Calculated properties

According to DFT (r2SCAN), Ba₂PCl in #166 has a theoretical E_g of 1.45 eV. At the DFT (r2SCAN) level, Sr2IrN2 in I4/mmm shows a net spin moment of 0.00 μ_B/atom.